r²SCAN gives La<sub>3</sub>RhSn<sub>3</sub>Ge<sub>2</sub> [P-62m] a reflection dip wavelength λ<sub>dip</sub> of 620 nm and a minimum reflectance of the dip of 49 %.
r²SCAN gives LuCd2 [P6/mmm] a Re(ε) at 633 nm of -8.4 and an imaginary part of the dielectric function at 633 nm of 12.